Computed values

Task: estimate the r2SCAN ΔSCF result for Nb on Mo's site next to interstitial H in 2H-MoS2 (space group P63/mmc) (2H polytype, at the measured lattice, charge 0, atom: S with 2 Mo at 2.41 Å and 1 Nb at 2.43 Å, 2.4 Å from the defect) (remark: such values missed their lab check, which had only other elements).
Answer: core-level S 2p binding-energy shift (relative to the perfect crystal) -0.29 eV, initial-state part of the S 2p shift (relative to the perfect crystal) -0.33 eV and final-state (screening) part of the S 2p shift (relative to the perfect crystal) 0.04 eV

Task: estimate the RPBE//r2SCAN+rVV10 result for the reaction O-VO(OiPr)2* + H2O + H2O → O-VO(OH)(OiPr)* + iPrOH + H2O (co-reactant's ligand exchange; following O-H* + VO(OiPr)3 → O-VO(OiPr)2* + iPrOH; the grafted V is bonded to one O of the surface) on SiO$_2$(101) surface (α-cristobalite) bearing 4.9 OH/nm² as single silanols (lateral cell area of 1.63 nm²) (remark: not checked against measurements).
Answer: co-adsorption energy of both molecules before reaction (negative if bound) -0.70 eV, reaction energy (from the separated reactants to the separated products) 0.06 eV, reaction energy (from the separated reactants to the separated products, at the best site found) 0.10 eV, reaction energy (from the separated reactants to the adsorbed products, before desorption) 0.30 eV and desorption energy of both gaseous products -0.24 eV

Q: What does r2SCAN ΔSCF on r2SCAN+rVV10 geometries give for a surface Ta atom (bonded to 3 N, and to 2 O and Cl of the adsorbate; level with the adsorbate-free surface's top heavy atom) beside reacted MoO2Cl2 (split into ClMo (on Ta), 2 × O (on Ta) and Cl (on Ta)) on bare θ-TaN(0001), ending in Ta (adsorption density 1.12 nm⁻²) (remark: its lab check passed, but had no case like this; the surface is metastable, as it has a lower form; its calibration, in a metal, may not carry over; other products may be lower)?
A: The core-level Ta 4f7/2 binding energy (from the Fermi level, calibrated to one measured line) is 23.47 eV.

Task: estimate the HSE06 on r2SCAN geometries result for an O atom (bonded to 1 In, 1 Ga and 2 Zn at 1.93 to 2.22 Å) in amorphous phase of In-Ga-Zn-O with 1:3:2 cation stoichiometry (pristine, quenched model 6) (remark: such values missed their lab check; a learned potential made the glass).
Answer: quadrupole coupling C_Q of ¹⁷O -2.90 MHz

Q: What does HSE06 give for Ca on Al's site next to interstitial H in alpha-Al2O3 (space group R-3c) (charge -1, spin 1/2, about C1 symmetry, nucleus: Al with 6 O at 1.84 to 1.98 Å and 1 H at 1.91 Å, 1.91 Å from the atom with the most spin) (remark: this charge is never the stable one; the isotropic part lacks core polarization)?
A: The isotropic ²⁷Al hyperfine coupling a is -29.0 MHz and the axial ²⁷Al hyperfine coupling b (A∥ = a + 2b) is 3.25 MHz.

Q: What does HSE06 on r2SCAN geometries give for an O atom (bonded to 3 Ga; 1.76 Å from the defect) at interstitial H (charge -1; as a hydroxyl; nearest metals Ga at 2.3 Å, Ga at 2.5 Å, Ga at 2.6 Å, Ga at 2.7 Å and Ga at 2.7 Å) in amorphous In-Ga-O with In:Ga = 1:5 (remark: such values missed their lab check; a learned potential made the glass; metals trap two of the electrons, and in HSE06 such forms are almost never as stable as charge +1; includes a lasting rearrangement of the glass)?
A: The quadrupole coupling C_Q of ¹⁷O is 3.53 MHz.

Q: What does PBE0-D3(BJ) on r2SCAN+rVV10 geometries give for one Cl2 molecule in amorphous GeS2 (at one cell's bottleneck, centred 1.77 Å from the nearest atom of the undisturbed glass, closest contact Cl to S 3.04 Å) (remark: not checked against measurements; a learned potential made the glass; for the intact gas, which may also react with the glass; the gas reacts beyond the saddle; the barrier is only a lower bound for its path)?
A: The barrier to permeation (highest point of the easiest path through the glass, relative to the free gas) is 0.32 eV and the barrier to diffusion (highest point of the easiest path through the glass, relative to the lowest site) is 0.72 eV.

Q: What does LAK on r2SCAN geometries give for heavily scandium-doped GaN (P63mc, 2.78% of the gallium replaced, 1.2×10²¹ dopant atoms/cm³) (periodically doped with neutral impurities, r2SCAN cell parameters from before doping, excluding SOC) (remark: not checked against measurements)?
A: The computed band gap of the undoped host is 2.704 eV and the computed gap between the doped cell's filled and empty bands (at the sampled k-points) is 2.811 eV.

Task: estimate the DD-PBE0 on HSE06 geometries result for a vacancy of N next to interstitial H in BN (space group F-43m) (charge +1, spin 1/2, about C3v symmetry, nucleus: H with 1 B at 1.22 Å, part of the defect and with the most spin).
Answer: isotropic ¹H hyperfine coupling a 130 MHz, axial ¹H hyperfine coupling b (A∥ = a + 2b) 28.3 MHz and net spin on the atom (in its Voronoi cell) 0.165 electrons

Task: estimate the r2SCAN+rVV10 result for the reaction Si-O + H2S → Si-SH + H-O of one molecule with one Si-O bond in PSG with a 1:8 P:Si atomic ratio (modeled as Si$_{32}$P$_4$O$_{74}$) (post-reaction structure for one scissile bond (1.62 Å, chosen for a low TS), attacked Si center bound to 4 O, leaving-group O to 2 Si at 132° to the scissile bond) (remark: the glass is a bond-switching model).
Answer: Bader charge of the attacked Si 3.11 e, Bader charge of the leaving O -1.44 e, Bader charge of the molecule's S -0.73 e and Bader charge of the transferred H 0.64 e

Task: estimate the vdW-DF2 result for trimethylindium on a clean gold (111) surface (coverage 0.86 per nm², reacted: split into InC2H6 (on Au) and CH3 (on Au), 1 In-C bond opened) (remark: the same calculation in r2SCAN+rVV10 missed its lab check; the real surface's reconstruction is left out; other products may be lower).
Answer: reactive adsorption energy from the gas (negative if exothermic) -1.03 eV

Task: estimate the r2SCAN+rVV10 result for cluster of 2 Pd atoms on Ti(0001) (lowest-energy structure found, unreacted with the surface) (remark: this method missed its lab check; the slab's magnetism may be an artefact; this method wrongly makes the bulk metal magnetic).
Answer: energy per atom relative to the bulk metal -0.67 eV

Task: estimate the r2SCAN+rVV10 result for a free-standing (211) film of 5 cation layers cut from antipolar orthorhombic (Pbca) Hf0.5Zr0.5O2 (indexed on a 10.0 × 5.2 × 5.1 Å cell, Hf and Zr in alternate planes, with 3 HF taken up on each face per 90 Å² cell) (remark: not checked against measurements; sensitive to the arrangement of H).
Answer: mean bond length of F bound to 1 cation (at the face with the lower vacuum level) 2.01 Å, mean Bader charge of F bound to 1 cation (at the face with the lower vacuum level) -0.76 e, mean bond length of F bound to 2 cations (at the face with the lower vacuum level) 2.19 Å, mean Bader charge of F bound to 2 cations (at the face with the lower vacuum level) -0.78 e, mean bond length of O bound to 3 cations (at the face with the lower vacuum level) 2.14 Å and mean Bader charge of O bound to 3 cations (at the face with the lower vacuum level) -1.31 e

Q: What does HISS give for Si on Ga's site with added H near the interface of Al2O3 on GaN(0001) (0.9 Å inside GaN from interface 1, Al$_2$O$_3$/GaN on the (0001) Ga face) (remark: one site in one model; the passivant doesn't stay bonded at the defect; the same calculation in HSE06 missed its lab check)?
A: The transition level above valence band of GaN (+2/0) is 3.05 eV.

Task: estimate the HSE06 on r2SCAN geometries result for an O atom (bonded to 3 In and 1 Zn; 3.00 Å from the defect) at interstitial H (charge -1; as H on metal; nearest metals Zn at 1.7 Å, Zn at 1.7 Å, Zn at 2.1 Å, Zn at 2.6 Å and In at 3.1 Å) in amorphous In-Zn-O with In:Zn = 1:5 (remark: such values missed their lab check; a learned potential made the glass; usually not the lowest form at this charge; the sign means little, as η is near 1).
Answer: quadrupole coupling C_Q of ¹⁷O -1.93 MHz

Task: estimate the rev-vdW-DF2//r2SCAN+rVV10 result for the etch step *SH + *SH → *S + H2S(g) (H2S forming from SH and a neighbouring SH; once the site has reacted with 2 HCl) on bare zinc-blende ZnS(110) (A = 1.22 nm² per surface cell) (remark: not checked against measurements; a higher saddle may lie on the way; a spin crossing wasn't calculated; the initial surface may have a lower form; the path doesn't form the gaseous product; the saddle covers only a later part of the step).
Answer: activation barrier 1.32 eV

Task: estimate the HSE06 at r2SCAN's lattice result for the ($\mathrm{Si_{Ga}}$–$\mathrm{F_{i}}$) defect complex in wurtzite GaN (space group No. 186) (charge 0, Cs symmetry, local vibrational mode: the highest of 10 found about its light atoms) (remark: further local modes may be missing).
Answer: harmonic wavenumber 846 cm-1

Task: estimate the RPBE result for the ($\mathrm{Cl_{i}}$–$\mathrm{V_{Ti}}$) defect complex in hexagonal Ti$_5$Si$_3$ (titanium silicide) (space group No. 193) (V_Ti(6g)) (remark: not checked against measurements; a lower pair with a displaced host atom isn't counted).
Answer: formation energy relative to that of Cl's most stable site (extreme Ti-rich limit, where a native defect costs no energy) 3.00 eV, formation energy relative to that of Cl's most stable site (extreme Si-rich limit, where a native defect costs no energy) 1.57 eV and formation energy relative to that of Cl's most stable site (chemical potentials midway between their two extremes) 2.28 eV

Task: estimate the r2SCAN result for cleavage along the (100) plane of cubic BeSe (beryllium selenide) (space group No. 216) (cleaved between atomic layers 1.29 Å apart, one surface Se-terminated and the other Be-terminated).
Answer: density of broken bonds 15.0 per nm² and longitudinal elastic stiffness along the plane's normal 135 GPa

Q: What does transition-state theory with Eckart tunneling on PBE0-D3(BJ)//ωB97X-D3(BJ) give for the gas-phase formation of MoCl$_2$I$_3$ and HCl from MoCl$_3$I$_2$ and HI by protonolysis (remark: the same calculation in ωB97M-V missed its lab check on rates)?
A: The log10 of the rate constant in cm³ molecule⁻¹ s⁻¹ (100 °C, high-pressure limit) is -15.8, the log10 of the rate constant in cm³ molecule⁻¹ s⁻¹ (200 °C, high-pressure limit) is -15.4, the log10 of the rate constant in cm³ molecule⁻¹ s⁻¹ (300 °C, high-pressure limit) is -15.1 and the log10 of the rate constant in cm³ molecule⁻¹ s⁻¹ (400 °C, high-pressure limit) is -14.9.

Q: What does r2SCAN give for an O atom (bonded to 1 Ga and 2 Zn; 3.45 Å from the defect) at an O vacancy (charge +2; the missing O was bonded to 4 Zn; nearest metals Zn at 2.1 Å, Zn at 2.6 Å, Zn at 2.7 Å, Zn at 2.8 Å and Zn at 3.4 Å) in amorphous Ga-Zn oxide (Ga:Zn = 1:5) (remark: such values missed their lab check; a learned potential made the glass)?
A: The quadrupole coupling C_Q of ¹⁷O is 4.54 MHz and the field-gradient asymmetry η is 0.77.

Task: estimate the HSE06 result for Ge on Si's site with added H near the interface of nitrided SiO2 on the polar faces of 4H-SiC (Si-face 4H-SiC(0001)/nitrided SiO$_2$ interface 1, 3.2 Å on the 4H-SiC side) (remark: one site in one model; not checked against measurements).
Answer: binding energy (positive if bound) relative to a free H atom (charge 0 before and after) -0.11 eV, binding energy (positive if bound) relative to a free H atom (Fermi level at the VBM of 4H-SiC) 2.11 eV, binding energy (positive if bound) relative to a free H atom (Fermi level at mid-gap of 4H-SiC) 0.54 eV and binding energy (positive if bound) relative to a free H atom (Fermi level at the CBM of 4H-SiC) 1.18 eV

Task: estimate the transition-state theory on r2SCAN+rVV10 result for the reaction Ge-O + CH3OH → Ge-OCH3 + H-O of one molecule with one Ge-O bond in amorphous GeO2 (at one 1.77 Å bond picked for a low transition state, with the attacked Ge bonded to 4 O, and the leaving O to 2 Ge at an angle of 124° to the bond) (remark: not checked against measurements; a learned potential made the glass; other bonds change too; includes the molecule's move from another atom, where it may react more easily; no tunnelling or back reaction).
Answer: log10 of the prefactor in s⁻¹ (including the zero-point term, 25 °C) 14.8, log10 of the rate constant in s⁻¹ (once the molecule is beside the bond, 400 °C) 7.8, log10 of the prefactor in s⁻¹ (including the zero-point term, 400 °C) 13.8, log10 of the rate constant in s⁻¹ (once the molecule is beside the bond, 900 °C) 10.0 and log10 of the prefactor in s⁻¹ (including the zero-point term, 900 °C) 13.5

Task: estimate the HISS result for a Si dangling bond (backed by three Si, a centre of the Pb family) with added NH2 near the interface of Si4O5N2 on Si(001) (0.9 Å into the Si from interface 1) (remark: one site in one model; the site was built around H, so may be tight; a lower structure may be missing; not checked against measurements).
Answer: binding energy (positive if bound) relative to a free NH2 radical (charge 0 before and after) 2.45 eV, binding energy (positive if bound) relative to a free NH2 radical (Fermi level at the VBM of Si) 2.45 eV, binding energy (positive if bound) relative to a free NH2 radical (Fermi level at mid-gap of Si) 2.45 eV and binding energy (positive if bound) relative to a free NH2 radical (Fermi level at the CBM of Si) 2.45 eV